Computed values

According to PBE+D3(BJ), a nanosheet of monoclinic SnGeS2Se2 in Pm (3 layers thick) (remark: doubtful: the gap is so narrow that the bands may be crossed or inverted) has a theoretical minimum direct band gap of 0.208 eV.

At the PBE level, a neutral Ga interstitial in Ga2Al5 in R-3m (28-atom cell) shows a largest host-atom relaxation distance of 1.273 angstrom.

According to PBEsol, the (0001) face of rhombohedral Fe2O3 in R-3c (6.6 Å thick layer) has an average DOS within approximately ±0.2 eV of the Fermi level of 0.788 states/eV per atom, a DOS spin polarization near EF of -92.68 % and a largest local spin magnetic moment μ_spin of 3.445 μB.

At the MACE-MPA-0 (machine-learned potential) level, rhombohedral Sn2Si3C4Ge in R3m shows a Voigt–Reuss–Hill shear modulus of 53.10 GPa, a Hill-averaged Young's modulus of 139.3 GPa, a C11 of 186.2 GPa, a C12 of 82.16 GPa, a C13 of 81.04 GPa and a C33 of 260.8 GPa.

At the rSCAN level, HfTi2SnO8 in Imm2 (remark: doubtful: it includes the strain energy of another functional's geometry) shows a mixing energy relative to HfTi3O8 and HfSn3O8 in the Immm structure of 15.30 meV per atom.

According to PBE0@PBE, the (10-10) face of trigonal Ga5AlN6 in P31m (9.6 Å thick layer) has a theoretical minimum direct band gap of 3.868 eV.

At the PBEsol level, the (11-20) face of rhombohedral Si2GeSn in R3m (8.2 Å layer with hydrogen surface passivation) shows a VBM depth below vacuum of 4.55 eV.

At the PET-OMAD-S (machine-learned potential) level, the (100) surface of NaYZnN2 in I4mm (7.1 Å film) shows a surface energy γ of 1.07 J m-2.

According to BLYP, the point defect Sb(Sn) in rhombohedral MgSnBi2 in R3m (1 in every 7 substituted) has an average DOS within approximately ±0.4 eV of the Fermi level of 0.338 states/eV per atom.

According to MACE-MPA-0 (machine-learned potential), orthorhombic Sn2SiGeO8 in Immm has a Voigt–Reuss–Hill shear modulus of 110.6 GPa, a Hill-averaged Young's modulus of 279.8 GPa, a maximum zone-centre vibrational frequency of the computational cell of 820.2 1/cm, a Poisson's ratio (Voigt–Reuss–Hill average) of 0.265, a longitudinal sound velocity vl (polycrystalline) of 7.561 km/s and a polycrystalline transverse sound velocity of 4.278 km/s.

At the PBEsol level, V substituting for Sn in cubic BaSnO3 in Pm-3m (1 in 8) shows a total spin moment ms of the cell of 0.916 μB and a largest local spin magnetic moment μ_spin of 0.843 μB.

According to r²SCAN, the (010) surface of AgTlSe in Pnma (9.2 Å film) has an electron affinity of 3.43 eV.